## monoclinic La₄NBrCl₄ in C2/m, monoclinic
r²SCAN+rVV10 results
energy of formation: -2.2 eV/atom

## EuB2Se4 in I422
DFT (r2SCAN) results
energy of formation: -0.8 eV/atom